Computed values

Within PET-OMat-S (machine-learned potential), PdPt5Cu4 (space group P2/m) is found to have a polycrystalline transverse sound velocity of 2.059 km/s and a Debye temperature from elastic constants of 284.2 K.

Cr3MoB4 (space group Cm) was studied in PET-OMat-S (machine-learned potential), where its polycrystalline transverse sound velocity equals 5.182 km/s and its Debye temperature from elastic constants equals 823.0 K.

Tl3Sb2AsTe6 (space group C2/m) was studied in DFT-PBEsol (remark: doubtful: it relaxed to a cell whose proportions differ from the given one's by over 8%), where its polycrystalline transverse sound velocity equals 1.712 km/s and its Debye temperature from elastic constants equals 179.3 K.

Within MACE-MPA-0 (machine-learned potential), Hf4Ta3MoGe4 (space group Pm) is found to have a polycrystalline transverse sound velocity of 2.677 km/s and a Debye temperature from elastic constants of 340.3 K.